Calculated properties

W2SeTe3 (space group Imm2), Imm2 order with 29% unlike pairs | MACE-MPA-0 (machine-learned potential) (remark: doubtful: it includes the strain energy of another functional's geometry) | E − E(Imm2 order, 36% unlike pairs) 0.397 meV atom⁻¹